Substitutional Zn on the Ga site in SrIn6Ga2 [#123] (1/8 substitution) was studied in HISS, where its density of electronic states g(E) within roughly 0.4 eV on either side of the Fermi level equals 0.367 states/eV per atom.
Substitutional Ge on the Sn site in Ag5InSn [#123] (1/4 substitution) was studied in optB88-vdW (remark: doubtful), where its density of electronic states g(E) within roughly 0.4 eV on either side of the Fermi level equals 0.360 states/eV per atom.
HfMo3Se2Te6 [#156] was studied in rev-vdW-DF2, where its density of electronic states g(E) within roughly 0.4 eV on either side of the Fermi level equals 0.260 states/eV per atom.
MoIr2Co [Cmcm] was studied in BEEF-vdW, where its density of electronic states g(E) within roughly 0.4 eV on either side of the Fermi level equals 0.874 states/eV per atom.
A neutral Ir vacancy (site 3 of 3) in Y2Ir4GaGe3 [P-4m2] (30-atom cell) was studied in SG4, where its density of electronic states g(E) within roughly 0.4 eV on either side of the Fermi level equals 0.482 states/eV per atom.
Substitutional Ti on the vanadium site (6-fold site) in V3Mo3B4 [#5] (1/9 substitution) was studied in HSE06, where its density of electronic states g(E) within roughly 0.4 eV on either side of the Fermi level equals 0.312 states/eV per atom.
Neutral interstitial O in Pd6AgSb [#123] (32 atoms per supercell) was studied in HSE06, where its density of electronic states g(E) within roughly 0.4 eV on either side of the Fermi level equals 0.434 states/eV per atom.
A neutral vacancy on the Se sublattice in Y8CSe3S4 [#166] (32 atoms per supercell) was studied in r2SCAN, where its density of electronic states g(E) within roughly 0.4 eV on either side of the Fermi level equals 0.350 states/eV per atom.
A neutral Al vacancy (6-fold site) in Sr5Al5Sn [P-6m2] (44-atom cell) was studied in HSE12s, where its density of electronic states g(E) within roughly 0.4 eV on either side of the Fermi level equals 0.289 states/eV per atom.
Substitutional Ir on the Co site in L12 VCo3 (1/24 substitution) was studied in HLE17, where its density of electronic states g(E) within roughly 0.4 eV on either side of the Fermi level equals 1.025 states/eV per atom.
Within optB88-vdW, Rh2NiInB [#123] is found to have a density of electronic states g(E) within roughly 0.4 eV on either side of the Fermi level of 0.399 states/eV per atom.
Within r²SCAN+SOC, Zr substituting for Hf (next to 6 N) in Hf2Nb2CN3 [P4/mmm] (1 in 8) is found to have a density of electronic states g(E) within roughly 0.4 eV on either side of the Fermi level of 0.403 states/eV per atom.
Hf5Sn3 [P63/mcm] was studied in HSEsol, where its density of electronic states g(E) within roughly 0.4 eV on either side of the Fermi level equals 0.437 states/eV per atom.
La substituting for Sc in ScRuNiZn [F-43m] (1 in 8) was studied in mBEEF, where its density of electronic states g(E) within roughly 0.4 eV on either side of the Fermi level equals 0.552 states/eV per atom.
Substitutional Ge on the Si site (5-fold site) in SrCuSi3 [#107] (1/27 substitution) was studied in r2SCAN, where its density of electronic states g(E) within roughly 0.4 eV on either side of the Fermi level equals 0.209 states/eV per atom.
Neutral interstitial N in Pt3Se4 [#166] (28 atoms per supercell) was studied in r²SCAN+rVV10, where its density of electronic states g(E) within roughly 0.4 eV on either side of the Fermi level equals 0.361 states/eV per atom.